First-principles data

formula & symmetry & case & theory & remark & result \\
\hline
CoPtCu (100) & I4mm, no. 107 & 10.6 Å thick film & DFT-PBEsol & - & mean distance to the nearest neighbour 2.420 Å; distance between the film's outermost nuclei 9.329 Å; shortest distance between two atoms 2.241 Å \\
In₄NP₂As & P1, no. 1 & Fe substitutional on In (FeIn) (site 3 of 4), substitution level 1/16 & DFT (r2SCAN) & - & lattice constant a 4.024 Å; lattice constant b 6.963 Å; lattice constant c 6.998 Å; mean distance from the doped site to its 4 nearest neighbours 2.259 Å; change in volume per atom -1.752 % \\
ZrMo₃C₂N₂ & C2/m, no. 12 & - & hybrid DFT (HSE06) & doubtful: it includes the strain energy of another functional's geometry & formation energy -0.39 eV per atom \\
HfZrCoAs & - & (100) film, about 10 Å thick (on the ordered crystal's own axes), with Bi for the outermost As & DFT (r2SCAN) & - & calculated band gap 0.00 eV \\